Calculated properties

uncoated GaN(10-10) substrate, ordered monolayer of the phosphonic acid C12H11O3P (R-PO(OH)2 → RPO3H* + H*, R = biphenyl-4-yl, H* on a surface anion), 2.43 molecules/nm², 2 per cell
functional: rev-vdW-DF2
remark: this kind of calculation missed its lab check; protons moved, so the layer isn't quite the equation's product
monolayer thickness (from the uncoated surface's top atom to the molecules', not counting H): 7.7 Å

clean β-Ga2O3(010), ordered monolayer of the amine C18H39N (R-NH2 → RNH2*, R = octadecyl), 4.37 molecules/nm², 3 per cell
functional: rev-vdW-DF2
remark: this kind of calculation missed its lab check; includes a rearrangement of the surface
monolayer thickness (from the uncoated surface's top atom to the molecules', not counting H): 19.0 Å

bare Co(0001), ordered monolayer of the thiol C18H38S (R-SH → RS* + ½ H2, R = octadecyl), 3.81 molecules per nm², 1 per cell
functional: rev-vdW-DF2
remark: this kind of calculation missed its lab check
monolayer thickness (from the uncoated surface's top atom to the molecules', not counting H): 16.8 Å

uncoated TiN(100) substrate, ordered monolayer of the alcohol C12H26O (R-OH → RO* + ½ H2, R = dodecyl), 3.2 molecules/nm², 2 per cell
functional: rev-vdW-DF2
remark: this kind of calculation missed its lab check
monolayer thickness (from the uncoated surface's top atom to the molecules', not counting H): 10.2 Å

(111) face of bare iridium, ordered monolayer of the thiol C11H24OS (R-SH → RS* + ½ H2, R = 11-hydroxyundecyl), 5.24 molecules/nm², 1 per cell
functional: rev-vdW-DF2
remark: this kind of calculation missed its lab check
monolayer thickness (from the uncoated surface's top atom to the molecules', not counting H): 15.7 Å

(111) face of bare platinum, ordered monolayer of the alcohol C4H10O (R-OH → RO* + ½ H2, R = butyl), 4.28 molecules/nm², 2 per cell
functional: rev-vdW-DF2
remark: this kind of calculation missed its lab check
monolayer thickness (from the uncoated surface's top atom to the molecules', not counting H): 5.0 Å

bare RuAl(110), ordered monolayer of the sulfonic acid C8H18O3S (R-SO3H → RSO3* + ½ H2, R = octyl), 3.19 molecules per nm², 2 per cell
functional: rev-vdW-DF2
remark: this kind of calculation missed its lab check; r2SCAN+rVV10's magnetism here may be an artefact
monolayer thickness (from the uncoated surface's top atom to the molecules', not counting H): 9.2 Å

wurtzite ZnO, clean (10-10) surface, ordered monolayer of the carboxylic acid C12H24O2 (R-COOH → RCOO* + H*, R = undecyl, H* on a surface anion), 2.98 molecules/nm², 1 per cell
functional: rev-vdW-DF2
remark: this kind of calculation missed its lab check
monolayer thickness (from the uncoated surface's top atom to the molecules', not counting H): 10.0 Å

hexagonal La2O3, clean (0001) surface, ordered monolayer of the amine C10H6F17N (R-NH2 → RNH2*, R = 1H,1H,2H,2H-perfluorodecyl), 2.49 molecules/nm², 1 per cell
functional: rev-vdW-DF2
remark: this kind of calculation missed its lab check
monolayer thickness (from the uncoated surface's top atom to the molecules', not counting H): 11.2 Å

uncoated ZrN(100) substrate, ordered monolayer of the phosphonic acid C18H39O3P (R-PO(OH)2 → RPO3H* + ½ H2, R = octadecyl), 3.18 molecules/nm², 1 per cell
functional: rev-vdW-DF2
remark: this kind of calculation missed its lab check
monolayer thickness (from the uncoated surface's top atom to the molecules', not counting H): 16.6 Å

bare tetragonal SrTiO3(001), SrO-ended, ordered monolayer of C6H6O (R-OH → RO* + H*, R = phenyl, H* on a surface anion), 4.95 molecules/nm², 3 per cell
functional: rev-vdW-DF2
remark: this kind of calculation missed its lab check
monolayer thickness (from the uncoated surface's top atom to the molecules', not counting H): 5.7 Å

uncoated RuO2(110) substrate, ordered monolayer of the amine C18H39N (R-NH2 → RNH2*, R = octadecyl), 5.1 molecules/nm², 2 per cell
functional: rev-vdW-DF2
remark: this kind of calculation missed its lab check; r2SCAN+rVV10's magnetism here may be an artefact; without spin, though the layer may be magnetic
monolayer thickness (from the uncoated surface's top atom to the molecules', not counting H): 21.7 Å

uncoated AlN(10-10) substrate, ordered monolayer of the alcohol C10H5F17O (R-OH → RO* + H*, R = 1H,1H,2H,2H-perfluorodecyl, H* on a surface anion), 2.59 molecules/nm², 2 per cell
functional: rev-vdW-DF2
remark: this kind of calculation missed its lab check
monolayer thickness (from the uncoated surface's top atom to the molecules', not counting H): 10.9 Å

(0001) face of bare titanium, ordered monolayer of the thiol C12H26S (R-SH → RS* + ½ H2, R = dodecyl), 4.49 molecules/nm², 1 per cell
functional: rev-vdW-DF2
remark: this kind of calculation missed its lab check; r2SCAN+rVV10's magnetism here may be an artefact; without spin, though the layer may be magnetic
monolayer thickness (from the uncoated surface's top atom to the molecules', not counting H): 13.9 Å

(111) face of bare aluminum, ordered monolayer of the phosphonic acid C4H11O3P (R-PO(OH)2 → RPO3* + H2, R = butyl), 4.15 molecules/nm², 2 per cell
functional: rev-vdW-DF2
remark: this kind of calculation missed its lab check
monolayer thickness (from the uncoated surface's top atom to the molecules', not counting H): 6.7 Å

bare rutile SnO2(110), ordered monolayer of the thiol C11H24S (R-SH → RS* + H*, R = undecyl, H* on a surface anion), 2.33 molecules per nm², 1 per cell
functional: rev-vdW-DF2
remark: this kind of calculation missed its lab check; sensitive to the slab's thickness
monolayer thickness (from the uncoated surface's top atom to the molecules', not counting H): 6.7 Å

(110) face of bare tantalum, ordered monolayer of the amine C8H19N (R-NH2 → RNH2*, R = octyl), 4.35 molecules/nm², 1 per cell
functional: rev-vdW-DF2
remark: this kind of calculation missed its lab check
monolayer thickness (from the uncoated surface's top atom to the molecules', not counting H): 11.2 Å

bare (101) surface of anatase TiO2, ordered monolayer of the carboxylic acid C12H24O3 (R-COOH → RCOO* + H*, R = 11-hydroxyundecyl, H* on a surface anion), 3.45 molecules/nm², 2 per cell
functional: rev-vdW-DF2
remark: this kind of calculation missed its lab check
monolayer thickness (from the uncoated surface's top atom to the molecules', not counting H): 11.2 Å

bare Ag(111), ordered monolayer of the phosphonic acid C6H7O3P (R-PO(OH)2 → RPO3H* + ½ H2, R = phenyl), 3.97 molecules per nm², 2 per cell
functional: rev-vdW-DF2
remark: this kind of calculation missed its lab check
monolayer thickness (from the uncoated surface's top atom to the molecules', not counting H): 6.9 Å

bare Rh(111), ordered monolayer of the phosphonic acid C10H6F17O3P (R-PO(OH)2 → RPO3H* + ½ H2, R = 1H,1H,2H,2H-perfluorodecyl), 3.22 molecules per nm², 2 per cell
functional: rev-vdW-DF2
remark: this kind of calculation missed its lab check
monolayer thickness (from the uncoated surface's top atom to the molecules', not counting H): 14.5 Å

(0001) face of 4H-SiC fully covered with OH, one on each surface Si atom, ordered monolayer of the aminosilane C8H21NSi (O-H* + R-SiMe2(NMe2) → O-SiMe2R* + HNMe2, R = butyl), 2.44 molecules/nm², 1 per cell
functional: rev-vdW-DF2
remark: this kind of calculation missed its lab check; on the hexagonally stacked one of this polytype's two terraces
monolayer thickness (from the uncoated surface's top atom to the molecules', not counting H): 4.6 Å